* CdBe4Te5 in I-4m2: r2SCAN+rVV10 bulk modulus 57 GPa
* Pb2Si2O7 in C2: r²SCAN bulk modulus 101 GPa
* CoNi2Ga3 in P-3m1: r²SCAN bulk modulus 169 GPa
* MoTeO6 in P2/c: r2SCAN+U bulk modulus 82 GPa